Ba<sub>3</sub>Si<sub>5</sub> in P-62m, in the unit cell of Sr<sub>3</sub>Si<sub>5</sub> by DFT-PBEsol → density of states within about 0.2 eV of the Fermi level 0.351 states/eV per atom
CuNbRh<sub>2</sub> in P4/mmm by DFT-HSE06 → density of states within about 0.2 eV of the Fermi level 0.171 states/eV per atom, mean Fermi velocity 6.196 10⁵ m/s, shear modulus (Hill average) 109.5 GPa, Young's modulus (Hill average) 285.3 GPa, elastic constant C11 350.4 GPa, elastic constant C12 156.6 GPa
LiSe<sub>2</sub>Y in P4/mmm, in the unit cell of LiYS<sub>2</sub> by LDA+SOC → density of states within about 0.2 eV of the Fermi level 0.117 states/eV per atom
AgGa<sub>2</sub>LaZn in I-4m2 by OFR2 → density of states within about 0.2 eV of the Fermi level 0.377 states/eV per atom
IrTi<sub>5</sub> in Cmmm by DFT-HSE06 → density of states within about 0.2 eV of the Fermi level 0.810 states/eV per atom
Pt2Cd in P-3m1 by WC → density of states within about 0.2 eV of the Fermi level 0.547 states/eV per atom, mean Fermi velocity 6.060 10⁵ m/s
Co<sub>4</sub>Ga<sub>3</sub>Ge in P4/mmm, +1% [110] uniaxial strain, lateral dimensions fixed by DFT-HSE06 → density of states within about 0.2 eV of the Fermi level 0.329 states/eV per atom, spin polarisation near the Fermi level -19.96 %, largest spin moment on one atom 1.110 μB
CoPdTi<sub>4</sub> in Cmmm by DFT-PBEsol → density of states within about 0.2 eV of the Fermi level 0.772 states/eV per atom, shear modulus (Hill average) 65.53 GPa, Young's modulus (Hill average) 172.8 GPa, Poisson's ratio (Hill average) 0.319, longitudinal speed of sound in a polycrystal 6.053 km/s, transverse speed of sound in a polycrystal 3.122 km/s
BLaNTi in P4/nmm by DFT-PBEsol → density of states within about 0.2 eV of the Fermi level 0.867 states/eV per atom, spin polarisation near the Fermi level -2.86 %, shear modulus (Hill average) 64.13 GPa, Young's modulus (Hill average) 165.1 GPa, elastic constant C11 194.1 GPa, elastic constant C12 118.1 GPa
Mg<sub>6</sub>SrY in P4/mmm by DFT-HSE06 → density of states within about 0.2 eV of the Fermi level 0.628 states/eV per atom
Zr2AuB2 in Cmmm, on the lattice of Ti2AuB2 by DFT-r2SCAN → density of states within about 0.2 eV of the Fermi level 0.319 states/eV per atom, Drude plasma energy (mean over directions) 5.154 eV, resistivity times mean free path, ρλ (mean over directions) 12.13 10⁻¹⁶ Ω m²
Al<sub>6</sub>Mg<sub>2</sub>Zn in C2/m by HISS → density of states within about 0.2 eV of the Fermi level 0.292 states/eV per atom